DFT results

According to LDA, the (111) surface of La6In2N (space group Fm-3m) (17.5 Å film) (remark: doubtful: it includes the strain energy of another functional's geometry) has an E_surf of 0.89 J m-2.
At the PBEsol level, the (100) surface of tetragonal In2AlAsSb2 (space group I-4m2, No. 119) (4.4 Å film) shows an E_surf of 0.45 J m-2.
At the PBEsol level, the (101) surface of tetragonal InGaTe2 (space group I4/mcm, No. 140) (7.8 Å film) shows an E_surf of 0.41 J m-2.
According to PBEsol, the (101) surface of Ru4FeIr4 (space group I4/mmm) (10.2 Å film) has an E_surf of 3.53 J m-2.